Simulation summary

Formula, Functional, Remark, Result
one CO2 molecule on free-standing monolayer h-BN with a four-atom hole (one N and its three neighbours) whose 6 rim atoms are replaced by O, r2SCAN+rVV10, r2SCAN+rVV10 missed its lab check on the few such cases measured, E_TS − E_sheet − E_gas for permeation 0.32 eV; physisorption energy (negative if bound) -0.253 eV; energy in the potential well inside the pore with respect to the isolated gas species -0.064 eV; penetration barrier relative to the physisorption minimum 0.58 eV; E(highest point of passage) − E(well inside the opening) 0.39 eV
"H2O/graphene (one molecule, free-standing sheet, one C6 ring missing, 6 rim C replaced by N)", r2SCAN+rVV10, "r2SCAN+rVV10 missed its lab check on the few such cases measured; may not be converged; one such state, which may not be the lowest", energy relative to the free gas (dissociated and chemisorbed) 0.039 eV